Computed values

Within DFT (r2SCAN), W substituting for Al at the Σ7 (321)[-111] symmetric tilt grain boundary in CsCl-type RuAl (solute swapped for an Al atom 2.8 Å from the plane of the boundary, one per 1.00 nm² of boundary area) (remark: not checked against measurements) is found to have a segregation energy from a substitutional site in bulk RuAl (negative if bound) of 0.31 eV. Sn(Si)–S(O) in α-quartz silicon(IV) oxide (most favourable atomic arrangement for each defect charge) was studied in DD-r2SCAN (remark: the supercell may bias an open shell's anisotropy; not checked against measurements), where its lowest principal value of the elastic dipole (positive if it expands the crystal) (charge -1, Fermi level at the valence band top) equals 6.6 eV, its middle principal value of the elastic dipole (positive if it expands the crystal) (charge -1, Fermi level at the valence band top) equals 12.9 eV and its highest principal value of the elastic dipole (positive if it expands the crystal) (charge -1, Fermi level at the valence band top) equals 15.8 eV. the gas-phase insertion reaction of SiHCl with WF6 giving W(SiHClF)F5 was studied in transition-state theory with Eckart tunneling on ωB97M-V//ωB97X-D3(BJ) (remark: this method missed its lab check on rates; may be far slower at low pressure), where its log10 of the reaction probability per collision (100 °C, high-pressure limit) equals -8.1, its log10 of the reaction probability per collision (200 °C, high-pressure limit) equals -7.3, its log10 of the reaction probability per collision (300 °C, high-pressure limit) equals -6.8 and its log10 of the reaction probability per collision (400 °C, high-pressure limit) equals -6.4. rock-salt MgO with 2 Sc on Mg sites and 2 N on O sites in a 16-formula-unit supercell (lowest arrangement found, stress-free, space group Fmmm, pseudocubic axes a ≤ b ≤ c) was studied in r2SCAN+rVV10 (remark: this method missed its lab check), where its soft-mode frequency along a equals 387 cm-1, its soft-mode frequency along b equals 344 cm-1, its soft-mode frequency along c equals 344 cm-1, its soft-mode share of the ionic permittivity along a equals 0.66, its soft-mode share of the ionic permittivity along b equals 0.15 and its soft-mode share of the ionic permittivity along c equals 0.15. Cl at a vacancy trap on the Ni sublattice of cubic trinickel silicide [Pm-3m] was studied in DFT (r2SCAN) (remark: not checked against measurements; the small cell strains the interstitial, raising its energy), where its log10 of the vacancies per host atom needed to trap half of the Cl (100 °C) equals -55.8, its log10 of the vacancies per host atom needed to trap half of the Cl (400 °C) equals -30.6 and its log10 of the vacancies per host atom needed to trap half of the Cl (800 °C) equals -19.0. Within PW6B95-D3(BJ)//ωB97X-D3(BJ), a ligand-exchange intermediate for WOCl4(g) + Ga(CH3)3(g) → WO(CH3)Cl3(g) + Ga(CH3)2Cl(g) (singlet state, after bond formation but before bond cleavage) (remark: not checked against measurements) is found to have an enthalpy at 298 K relative to the separated reactants of -17.3 kJ/mol. Within DFT (r2SCAN), a Ga atom (bonded to 5 O; 3.20 Å from the defect) at interstitial H (charge -1; as a hydroxyl; nearest metals Ga at 2.4 Å, Ga at 2.6 Å, Zn at 2.7 Å, Ga at 3.0 Å and Ga at 3.2 Å) in amorphous Ga-Zn oxide (Ga:Zn = 5:1) (remark: such values missed their lab check; a learned potential made the glass; metals trap two of the electrons; includes a lasting rearrangement of the glass) is found to have a quadrupole coupling C_Q of ⁷¹Ga of 6.1 MHz and a field-gradient asymmetry η of 0.85. Within TASK on r2SCAN geometries, Al-doped GaAs (F-43m, 3.4×10²⁰ cm⁻³, 1.56% of Ga sites substituted) (neutral dopants arranged periodically, fixed undoped r2SCAN cell, without spin-orbit interaction) (remark: not checked against measurements) is found to have a dopant scattering potential for electrons (rms matrix element times cell volume, between states 0.96 Å⁻¹ apart and 0.43 eV from the band edge) of 33 eV Å³.